Calculated properties

reconstructed hydroxylated hexagonal La$_2$O$_3$(0001) (OH-terminated) with 5.0 OH/nm² replaced by Br, 1.20 nm² cell | r2SCAN+rVV10 (remark: a rebuilt layer, which a real surface needn't reach) | pre-modification mean Bader charge of surface La that becomes bonded to 2 added Br 2.15 e | q_La from Bader analysis, averaged over surface La with 2 bonded added Br, after modification 2.10 e | mean d(La–O) of intact back bonds, pre-modification, surface La receiving 2 added Br 2.492 angstrom | avg. La-O back bond length, modified surface, intact bonds, surface La with 2 added Br 2.543 angstrom